DFT results

GGA-PBEsol run on AgBaScSe3 (Cmcm, no. 63) (remark: doubtful) finished: mean electronic relative permittivity = 8.952, long-wavelength refractive index (mean over directions) = 2.992